Calculated properties

| Crystal | System | Theory | Remark | Result |
|---|---|---|---|---|
| fully H-covered Si(111) surface (one terminal H per first-layer Si) | band of the antisymmetric deformation of CH3 bonded to Si (6 modes per cell) at the reacting site after the step Si-H* + SiMe3(NMe2) → Si-SiMe3* + HNMe2, 1.2 nm² supercell | DFT-PBEsol | the product may have lower forms | intensity-weighted mean harmonic frequency 1371 cm⁻¹ |
| hydroxylated α-Al2O3(0001) slab bearing 15.3 bridging OH per square nanometer of surface | band of the bend of OH bonded to two Al (the 2nd highest in wavenumber of 3 such; 2 modes per cell) at the reacting site before the step O-H* + MoCl5 → O-MoCl4* + HCl, 1.4 nm² supercell | DFT-PBEsol | such values missed their lab check in r2SCAN+rVV10; less sure, as it couples to atoms that were held | intensity-weighted mean harmonic frequency 777 cm⁻¹ |
| otherwise H-covered 4H-SiC(11-20) | gain peak (mostly the Si-H stretch of SiH bonded to three C; the higher in wavenumber of 2 such) in the infrared difference spectrum (after less before, reacting groups only, field normal to the surface, 20 cm-1 line width) of the step SiH4(g) → SiH3* + H* (at two bonded surface atoms (bare Si and bare C)), 1.1 nm² cell | r2SCAN+rVV10 | the product may have lower forms | harmonic vibrational frequency 2226 cm⁻¹ |
| α-cristobalite SiO2(101) surface with 4.9 single silanol groups per nm² | band of the symmetric C-H stretch of CH3 bonded to C (one mode per cell) at the reacting site after the step O-H* + Ru(EtCp)(dmpd) → O-Ru(EtCp)* + Hdmpd (dmpd = 2,4-dimethylpentadienyl), 1.6 nm² supercell | DFT-PBEsol | such values missed their lab check in r2SCAN+rVV10; the product may have lower forms | harmonic vibrational frequency 2954 cm⁻¹ |
| gaseous ClNO2 | name: nitryl chloride | ωB97X-D3(BJ) | - | harmonic normal-mode frequency no. 1 of 6 counted from the lowest 432 cm⁻¹; harmonic normal-mode frequency no. 2 of 6 counted from the lowest 440 cm⁻¹; harmonic normal-mode frequency no. 3 of 6 counted from the lowest 705 cm⁻¹; harmonic normal-mode frequency no. 4 of 6 counted from the lowest 834 cm⁻¹; harmonic normal-mode frequency no. 5 of 6 counted from the lowest 1385 cm⁻¹; harmonic normal-mode frequency no. 6 of 6 counted from the lowest 1799 cm⁻¹ |
| hydroxylated monoclinic HfO2(-111), with 2.3 terminal OH and 2.3 bridging OH per nm² | band of the O-H stretch of OH bonded to Hf (one mode per cell) at the reacting site before the step O-H* + WF6 → O-WF5* + HF, 1.3 nm² cell | rev-vdW-DF2 | such values missed their lab check in r2SCAN+rVV10 | harmonic vibrational frequency 3684 cm⁻¹ |
| β-Si3N4(0001) with 6.0 NH2/nm² and 6.0 NH/nm² | band of the antisymmetric N-H stretch of weakly hydrogen-bonded NH2 bonded to Hf and Si (one mode per cell) at the reacting site after the step N-H* + Hf(OMe)4 → N-Hf(OMe)3* + MeOH, 1.5 nm² supercell | rev-vdW-DF2 | such values missed their lab check in r2SCAN+rVV10; the product may have lower forms | harmonic vibrational frequency 3482 cm⁻¹ |
| Ge(100)-(2×1), with one OH and one H on each dimer, and every OH on the same side of the row | band of the torsion of OH bonded to Ge (2 modes per cell), 1.3 nm² cell | DFT-PBEsol | - | intensity-weighted mean harmonic frequency 279 cm⁻¹ |
| gaseous CFCl2⁻ | singlet, anion of: dichlorofluoromethyl radical | ωB97X-D3(BJ) | - | harmonic normal-mode frequency no. 1 of 6 counted from the lowest 219 cm⁻¹; harmonic normal-mode frequency no. 2 of 6 counted from the lowest 280 cm⁻¹; harmonic normal-mode frequency no. 3 of 6 counted from the lowest 361 cm⁻¹; harmonic normal-mode frequency no. 4 of 6 counted from the lowest 531 cm⁻¹; harmonic normal-mode frequency no. 5 of 6 counted from the lowest 573 cm⁻¹; harmonic normal-mode frequency no. 6 of 6 counted from the lowest 948 cm⁻¹ |
| (10-10) face of AlN whose topmost Al atoms each carry one NH2 and whose topmost N atoms each carry one H | band of the bend of NH bonded to Al and Hf (mixed with the rock of NH2 bonded to Al; the lower in wavenumber of 2 such; one mode per cell) at the reacting site after the step N-H* + Hf(NEtMe)4 → N-Hf(NEtMe)3* + HNEtMe, 0.9 nm² supercell | DFT-PBEsol | the product may have lower forms | harmonic vibrational frequency 670 cm⁻¹ |
| GaN(0001) with H2O on one quarter of the topmost Ga atoms and OH on all the others | band of the O-H stretch of OH bonded to Ga (3 modes per cell), 1.0 nm² supercell | rev-vdW-DF2 | the slab has an unscreened polarization field | intensity-weighted mean harmonic frequency 3632 cm⁻¹ |
| monoclinic zirconium dioxide | hydrogen interstitial neighboring aluminum on the zirconium site, charge 0, C1 symmetry, local vibrational mode: the highest of 2, mainly a stretch of O-H | RPBE at r2SCAN's lattice | - | vibrational wavenumber in the harmonic approximation using a cell with 72 sites and a single k point 3564 cm⁻¹ |